DFT results

Within r2SCAN molecular dynamics, one impact of a neutral 25 eV Ar atom on hydroxylated monoclinic HfO2(-111), 2.3 terminal and 2.3 bridging OH groups per square nanometre, after 3.1 OH-to-chlorine exchanges per square nanometre (projectile launched perpendicular to the surface, aimed to miss hafnium 1.4 Å deep by 0.33 Å and oxygen 0.9 Å deep by 1.66 Å, 0 K substrate, depths taken from the highest host atom, negative above it) (remark: one trajectory, not a mean) is found to have a distance of the incident particle from the nearest target atom 38 fs into the simulation of 2.05 Å, a distance of the incident particle from the nearest target atom 47 fs into the simulation of 2.83 Å, a distance of the incident particle from the nearest target atom 56 fs into the simulation of 2.97 Å, a distance of the incident particle from the nearest target atom 65 fs into the simulation of 3.05 Å, a distance of the incident particle from the nearest target atom 83 fs into the simulation of 3.53 Å and a distance of the incident particle from the nearest target atom 92 fs into the simulation of 3.96 Å.
One impact of a neutral 25 eV He atom on rearranged form of amorphous Si3N4 with NH2 and NH (incident along the normal, aimed at a point 0.1 Å from the highest Si atom, on a line that passes 0.60 Å from H 0.7 Å above the top and 0.66 Å from N at the top, slab at 0 K, depths below the host's highest atom, negative above it) was studied in r2SCAN molecular dynamics (remark: one trajectory, not a mean; a learned potential made the glass), where its distance of the incident particle from the nearest target atom 10.8 fs into the simulation equals 1.30 Å, its distance of the incident particle from the nearest target atom 13.3 fs into the simulation equals 1.81 Å, its distance of the incident particle from the nearest target atom 23.3 fs into the simulation equals 1.94 Å, its distance of the incident particle from the nearest target atom 32.9 fs into the simulation equals 1.94 Å, its distance of the incident particle from the nearest target atom 44.9 fs into the simulation equals 2.39 Å and its distance of the incident particle from the nearest target atom 54.5 fs into the simulation equals 3.23 Å.